Calculated properties

| Crystal | Symmetry | Case | Functional | Remark | Result |
|---|---|---|---|---|---|
| Ni3Al | Pm-3m, cubic | interstitial I, I takes a site of Al and pushes that atom out, under 1 bar of I2, if no compound forms | r2SCAN+rVV10 on rescaled r2SCAN geometries | not checked against measurements; run without spin, though r2SCAN would give the crystal moments; the lowest interstitial has a host atom off its site, which may take a high barrier to reach; in the undisturbed crystal it would dissolve less, bind to vacancies much more strongly and perhaps move faster; the small cell strains the interstitial, raising its energy | common logarithm of the equilibrium I-to-host atom ratio in solid solution at 100 °C -90.0; common logarithm of the equilibrium I-to-host atom ratio in solid solution at 400 °C -51.4; common logarithm of the equilibrium I-to-host atom ratio in solid solution at 800 °C -33.5 |
| amorphous In-Ga-Zn-O (In:Ga:Zn = 1:4:1) | - | Ga atom (bonded to 4 O; 3.95 Å from the defect) at an O vacancy (charge +2; the missing O was bonded to 2 Ga and 1 Zn; nearest metals Ga at 2.3 Å, Zn at 2.4 Å, Ga at 2.6 Å, Ga at 3.5 Å and Ga at 3.6 Å) | DFT-r2SCAN | such values missed their lab check; a learned potential made the glass | ⁷¹Ga quadrupole coupling constant (C_Q) -21.2 MHz; EFG tensor asymmetry 0.52 |
| rutile TiO2 | - | vacancy on the Ti sublattice, net spin 0 μB at charge -2 and 1 μB at charge -3, in a metastable form at charge -3 | DFT-r2SCAN | one charge is never the lowest (negative U); one charge would lose its carrier to a band; depends on the cell's size; the host also self-traps holes; such values missed their lab check | emission FWHM at 0 K for hole capture in charge state -3 0.37 eV |
| SiH4 adsorbed on the silicon-terminated (112) face of tetragonal MoSi2 already covered with 4.8 chlorine atoms per square nanometer | - | 1.24 nm² cell | optB88-vdW//rev-vdW-DF2 | the same calculation in rev-vdW-DF2 missed its lab check on clean surfaces | E_ads (negative if bound) -0.28 eV; change in adsorption energy relative to the clean surface (positive = weaker binding) -0.01 eV |
| wurtzite GaN | P63mc | Al on Ga's site next to Li on Ga's site, charge -1, spin 1/2, about C1 symmetry, nucleus: Ga with 4 N at 1.93 to 1.96 Å, 1.94 Å from the atom with the most spin, the lower in isotropic coupling's size of 2 such | DFT-HSE06 | the isotropic part lacks core polarization | smallest-magnitude principal value of the ⁶⁹Ga hyperfine tensor -92.5 MHz; gallium-69 hyperfine parameter along the principal axis of second-strongest coupling -93.2 MHz; ⁶⁹Ga A-tensor eigenvalue of largest magnitude -93.9 MHz |
| amorphous In-Ga-Zn-O (In:Ga:Zn = 1:1:2) | - | Ga atom (neighbours O at 1.82, 1.85 and 1.86 Å; nearest metal Ga at 3.04 Å; 1.89 Å from the defect) with the most spin in its sphere at an O vacancy with one H 2.2 Å away (charge 0; as H on metal; the missing O was bonded to 2 Ga and 1 Zn; the metals nearest to the vacant site are Ga at 1.9 Å, Zn at 2.5 Å, Ga at 2.7 Å, Zn at 3.1 Å and Zn at 3.2 Å) | LAK on r2SCAN geometries | not checked against measurements; a learned potential made the glass; the isotropic part lacks core polarization; this form is never the stable one in HSE06 | a_iso for ⁶⁹Ga 2128 MHz; ⁶⁹Ga principal hyperfine coupling (smallest in magnitude) 2051 MHz; gallium-69 principal hyperfine parameter A of intermediate magnitude 2052 MHz; ⁶⁹Ga hyperfine tensor eigenvalue of greatest magnitude 2282 MHz |
| dissociation of adsorbed CHCHN into adsorbed HCN and CH on Ni/Si-terminated NiSi(010) (lattice parameters b < a < c) | - | - | rev-vdW-DF2 | not checked against measurements | ΔE of reaction with adsorbates at infinite separation 0.25 eV |
| amorphous In-Ga-Zn-O (In:Ga:Zn = 5:1:6) | - | O atom (bonded to 3 In and 1 Zn; 3.75 Å from the defect) at interstitial H (charge +1; as a hydroxyl; nearest metals In at 2.6 Å, In at 2.7 Å, In at 2.7 Å, Zn at 2.9 Å and Ga at 2.9 Å) | HSE06 on r2SCAN geometries | such values missed their lab check; a learned potential made the glass; includes a lasting rearrangement of the glass | ¹⁷O quadrupolar coupling constant C_Q 3.15 MHz |
| the reaction Ir(CH2CHCH2)(CO)3* → Ir(CO)3* + CH2CHCH2* on Ir(211) precovered with 7.7 O per nm² | - | 1.82 nm² cell | r2SCAN+rVV10//rev-vdW-DF2 | the same calculation in rev-vdW-DF2 missed its lab check on clean surfaces' barriers; an adsorbed state may be short-lived; it may split as it lands; the barrier may be too high, as the path starts above the reactants' lowest state; a lower path may have been missed | E_a from the adsorbed reactant 0.84 eV |
| amorphous In-Ga-Zn-O (In:Ga:Zn = 2:1:2) | - | Zn atom (bonded to 4 O; 3.87 Å from the defect) at an O vacancy holding two H (charge +2; as one H on metal and a hydroxyl; the missing O was bonded to 3 In and 1 Zn; nearest metals Zn at 1.9 Å, In at 2.1 Å, In at 2.2 Å, Ga at 3.7 Å and In at 3.8 Å) | HSE06 on r2SCAN geometries | such values missed their lab check; a learned potential made the glass; the sign means little, as η is near 1 | ⁶⁷Zn NQCC (C_Q) -21.8 MHz |
| gaseous RuH2 | - | name: ruthenium dihydride | binary-encounter-Bethe (BEB) theory on G0W0 levels//ωB97X-D3(BJ) | not checked against measurements | σ_ion (total, electron impact, 10 eV) 0.482 Å²; σ_ion (total, electron impact, 12 eV) 1.38 Å²; σ_ion (total, electron impact, 15 eV) 2.92 Å²; σ_ion (total, electron impact, 20 eV) 4.84 Å²; σ_ion (total, electron impact, 30 eV) 6.96 Å²; σ_ion (total, electron impact, 50 eV) 8.29 Å² |
| tellurium-doped GaAlAs2 (P-4m2) with [Te_As] = 1.4×10²¹ cm⁻³ (6.25% of that sublattice) | - | ordered alloy, periodic array of neutral dopants, at the undoped r2SCAN lattice, no spin-orbit coupling | TASK on r2SCAN geometries | the same calculation in HSE06 missed its lab check | electron optical mass (pristine host, rigid-band model, same carrier concentration) 0.382 m_e; unscreened plasmon energy of the undoped host at matched electron density in the rigid-band approximation (RBA) 2.22 eV |